Simulation summary

[DFT (r2SCAN)] Ti3RhC2 (P63/mmc), (10-10) surface: surface energy = 2.1 J/m²
[DFT (r2SCAN)] Gd3FeO6 (Cmc21) (remark: the magnetic order is undecided): net moment = 0.9 μB per atom